{"compound": "CdHgZnSe3(11-20) slab", "space_group": "P3m1, #156", "system": "10.5 Å thick layer", "method": "GGA-PBEsol", "average distance from each atom to its closest neighbor [Å]": 2.513, "slab thickness between the outermost nuclei [Å]": 9.148, "minimum atomic pair distance r_min [Å]": 2.380}
{"compound": "Ti2MoSi6", "space_group": "C222, #21", "method": "GGA-PBEsol", "formation energy [eV atom⁻¹]": -0.66}
{"compound": "tetradymite-type Sb2SeTe2", "system": "Se_{Sb}^{×} defect, +2% biaxial (0001) strain, 35-atom supercell, elemental reference states", "method": "DFT-LDA", "remark": "doubtful: it includes the strain energy of another functional's geometry", "E_f [eV]": 1.25}
{"compound": "In2SeS", "space_group": "Cm", "system": "sheet, 3 layers", "method": "r²SCAN+D3(BJ)", "cleavage energy [J m-2]": 0.44}